Simulation summary

When an In atom (neighbours O at 2.10, 2.12, 2.14, 2.22, 2.36 and 2.46 Å; nearest metal Zn at 3.07 Å; 3.0 Å from the defect) at an O vacancy (charge +2; the missing O was bonded to 2 In and 1 Ga; nearest metals In at 2.5 Å, Ga at 3.0 Å, In at 3.0 Å, Zn at 3.1 Å and In at 3.3 Å) in reduced-density amorphous InGaZnO4 (ρ = 5.53 g cm⁻³) is calculated with LAK ΔSCF on r²SCAN geometries (remark: not checked against measurements; a learned potential made the glass; without the cell's charged background, about 0.2 eV higher per unit of positive charge), the core-level In 3d binding-energy shift (relative to its element's mean in the defect-free film) is 0.17 eV.